Computed values

Compound & Symmetry & Case & Theory & Density of states within about 0.2 eV of the Fermi level [states/eV per atom] \\
\hline
beta-Nb2C & P-31m & +3.38% shear strain between [11-20] and [1-100] & hybrid DFT (HSE06) & 0.292 \\